[r²SCAN+rVV10//rev-vdW-DF2] reaction Ru(dmpd)2* + O* → Ru(CH3C(CH)CHC(CH2)CH3)(dmpd)* + OH* on Ru(0001), dmpd: 2,4-dimethylpentadienyl (remark: this method puts whole depositions too far uphill): reaction energy with each species adsorbed separately = -2.84 eV
[r²SCAN+rVV10//rev-vdW-DF2] the reaction AlH2* + CuCl* → AlH2Cl* + Cu* on Al-terminated θ-CuAl2(001) (remark: the same calculation in rev-vdW-DF2 missed its lab check; the saddle is only one stage's, and another may be higher; a lower minimum lies just before the saddle; DFT didn't follow the whole path): barrier height from the separately adsorbed reactants = 0.24 eV
[HSE06 ΔSCF on r²SCAN+rVV10 geometries] amorphous Al2O3 with 7.2 OH per nm², F atom (in HF, which has no bond to the surface; bonded to H; donating an H bond to O) of reacted SF4 (split into F2OS (with O from the slab, with no bond to the surface), HF (with H from the slab, with no bond to the surface) and F (on Al)), coverage 0.90 per nm² (remark: not checked against measurements; one small patch, and a learned potential made the glass; the surface is metastable, as it has a lower form; other products may be lower): core-level shift (CLS) of F 1s with respect to the mean over the distinct F atoms bound to S in the free SF4 molecule = -3.26 eV
[ωB97X-D3(BJ)] gaseous SBr2, name: sulfur dibromide: Hirshfeld atomic charge of S = 0.03 e, Hirshfeld charge q(Br) per atom = -0.02 e
[LAK with a full core hole on r²SCAN geometries] non-crystalline InGaZnO4, O atom (of a hydroxyl; neighbours In at 2.12 Å (which has 6 O), In at 2.13 Å (6 O); H at 0.963 Å; 0.96 Å from the defect) at interstitial H (charge +1; as a hydroxyl; nearest metals In at 2.6 Å, In at 2.7 Å, Ga at 3.0 Å, Ga at 3.0 Å and Zn at 3.4 Å) (remark: such values missed their lab check; a learned potential made the glass): O K-edge onset energy relative to that of the same atom in the defect-free cell = 1.27 eV, change in oxygen K-edge X-ray absorption centroid energy from that of the same atom without the defect = 0.90 eV
[CCSD(T)//ωB97X-D3(BJ)] the gas-phase dissociative ionization e⁻ + RuH(CO) → RuH + CO⁺ + 2 e⁻ (remark: not checked against measurements): minimum energy thermochemically required for the reaction at 0 K = 16.17 eV
[r²SCAN-D4//PBE0-D3(BJ)] gas-phase reaction SiCl3OH → SiCl3O + H (remark: not checked against measurements): reaction enthalpy Δ_rH at T = 298 K = 491.5 kJ/mol
[HSE06] interstitial-type H defect near the boundary of non-crystalline Al2O3 on non-crystalline InGa3Zn2O8, 1.5 Å inside a-InGa3Zn2O8 from interface 2, coordinated by 1 O (q = +1) or by 1 Al and 1 Zn (q = -1) (remark: one site in one model; one charge is only metastable; the glass itself may hold the carrier; this method missed its lab check; includes rebonding): ΔQ = (Σ m_i ΔR_i²)^½ between charge states +1 and -1 = 15.1 amu^½ Å
[PBE0-D3(BJ)//ωB97X-D3(BJ)] H-atom loss on electron ionization of gaseous MoHF4 (products: MoF4⁺ + H + 2 e⁻) (remark: not checked against measurements): minimum energy thermochemically required for the reaction at 0 K = 11.15 eV
[CCSD(T)//ωB97X-D3(BJ)] the gas-phase dissociative ionization e⁻ + AsO(OH)2 → AsO(OH) + OH⁺ + 2 e⁻ (remark: not checked against measurements): minimum energy thermochemically required for the reaction at 0 K = 14.43 eV
[rev-vdW-DF2] H* on O-precovered, Al/Ni-terminated NiAl(110) (10.7 O/nm²), supercell area of 0.94 nm² (remark: the surface itself rearranges): d_min(H–Ni), adsorbate H to surface Ni = 1.63 angstrom
[HISS] amorphous indium gallium zinc oxide (In:Ga:Zn = 2:3:1 in atomic ratio) with interstitial hydrogen, model 5 (174 atoms/cell), Fermi level at E_C, reservoir ½H2 (remark: a learned potential made the glass; not checked against measurements; includes a lasting rearrangement of the glass): minimum formation energy across sites in the -1 charge state (O–H configuration with two electrons trapped nearby) = -0.05 eV
[r²SCAN-D4/SMD//B3LYP-D4] aqueous Si etch reaction in which HF aided by acetic acid cleaves the Si-Si bond of the model cluster SiH2(SiH3)-SiH3, associative route in 1 M pre-associated etchant with 3 extra explicit solvent waters (remark: this method missed its lab check; the change with temperature is unreliable): log10 of the reaction rate per bond in 1/s from the Eyring equation at 80 °C with the preassociated etchant complex at 1 M = -3.6
[a collision-limit estimate on ωB97M(2)//PBE0-D3(BJ)] gas-phase reaction Sn(acac)2 → Sn(acac) + acac, acac: acetylacetonato (remark: not checked against measurements): log10 k_∞ (s⁻¹), upper bound, 200 °C = -18.6, log10 k_∞ (s⁻¹), upper bound, 300 °C = -11.7, log10 k_∞ (s⁻¹), upper bound, 400 °C = -6.9
[ωB97X-D3(BJ)] gaseous SiMe3(OPh)⁺, doublet, cation of: trimethyl(phenoxy)silane: zero-point energy = 5.640 eV
[RPBE//rev-vdW-DF2] reaction Co(iPr-amd)* → Co(CH3CH(CH3)NC(CH2)NCH(CH3)CH3)* + H* on Si-terminated CoSi2(111), iPr-amd: N,N'-diisopropylacetamidinate (remark: this method puts whole depositions too far uphill): reaction energy with each species adsorbed separately = 1.31 eV
[r2SCAN] H at the Ir(111)/α-quartz SiO2(0001) coincidence interface with O-terminated SiO2, one impurity atom per 0.83 nm², near-coincidence match of 13:4 surface cells, in-plane rotation 13.9°, misfit accommodated by straining SiO2 -0.4% and -0.4% (remark: this method missed its lab check; an idealized interface, with no sites tried inside the SiO2; the partner has distorted; the fracture surfaces are metastable; the bare oxygen-rich face may have a lower form): Rice-Wang strengthening energy per solute atom (positive = strengthening, negative = embrittling), solute remaining on the Ir surface = 0.85 eV, change in ideal work of separation per area, solute remaining on the Ir surface = 0.16 J/m^2
[ωB97M-V//ωB97X-D3(BJ)] the gas-phase dissociative electron attachment e⁻ + ZrCl2(OEt) → ZrCl(OEt) + Cl⁻ (remark: not checked against measurements; a ground state's spin is unsure): minimum energy thermochemically required for the reaction at 0 K = 1.84 eV
[RPBE//rev-vdW-DF2] reaction CH2CHCHNC* → CH2CHCH* + CN* on Ni-terminated δ-Ni2Si(100) (axes b < a < c) (remark: not checked against measurements): reaction energy with each species adsorbed separately = -0.06 eV
[r²SCAN-D4//PBE0-D3(BJ)] gas-phase reaction WHBr4 → WBr3 + HBr (remark: not checked against measurements; the products need a change of spin): ΔH‡ (298 K), one step = 201.1 kJ/mol
[r²SCAN molecular dynamics] cubic Si in No. 227, recoiling Si atom, 4-fold coordinated by Si, 144 atoms in the cell, 0 K, knock-on direction ≈3° from [211] and 22° from an outward bond vector, Si atom 2.2 Å ahead and 0.9 Å off that line (remark: not checked against measurements; may be too low, as the damage wasn't relaxed): displacement threshold energy E_d for creating a stable defect of any kind = 15.0 eV, displacement threshold energy E_d for creating a Frenkel pair of any atom = 15.0 eV
[scalar-relativistic CCSD(T)] single gas-phase pair of neutral Al and Ru atoms, lowest potential curve found, separated-atom asymptote set to zero (remark: not checked against measurements): interaction energy at a separation of 0.5 Å = 1093.2 eV, interaction energy at a separation of 0.6 Å = 618.4 eV, interaction energy at a separation of 0.8 Å = 237.6 eV, interaction energy at a separation of 0.9 Å = 151.2 eV, interaction energy at a separation of 1 Å = 95.05 eV, interaction energy at a separation of 1.1 Å = 59.37 eV
[ωB97M-V/SMD//B3LYP-D4] third intermediate in the aqueous cleavage of the Si-O bond of Si(OSiH3)2(NH2)-OSiH3 (a cluster model of silicon oxynitride) by HF, 3 further explicit waters, etchant at 1 mol/L, associative path; at this point: adduct: Wiberg bond index (WBI) for the Si-O bond to the departing group = 0.59, net atomic charge of the silicon centre from intrinsic atomic orbitals = 1.84 e, charge of the departing O atom in the intrinsic atomic orbital basis = -1.03 e, Wiberg bond index of the newly formed Si–F bond = 0.51
[rev-vdW-DF2] CH3I(ads) → CH3(ads) + I(ads) on the Ni(111) surface (remark: not checked against measurements): reaction energy with each species adsorbed separately = -1.48 eV